Simulation summary

orthorhombic Pbca (antipolar) ZrO2 doped with Ge at a 6.25% cation-site fraction and made O-deficient by uncompensated vacancies on 1.56% of O sites, zero external stress, random alloy modelled by one Zr30Ge2O63 SQS / PBEsol (remark: not checked against measurements) / smallest pseudocubic lattice constant: 5.020 Å / median of the three pseudocubic lattice parameters: 5.075 Å / pseudocubic long-axis length: 5.237 Å
antipolar orthorhombic (Pbca) ZrO2 with Ge on 12.5% of the cation sites, with the dopants clustered on neighbouring sites, no external stress, supercell composition Zr28Ge4O64 / PBEsol (remark: not checked against measurements) / smallest pseudocubic lattice constant: 4.980 Å / median of the three pseudocubic lattice parameters: 5.040 Å / pseudocubic long-axis length: 5.242 Å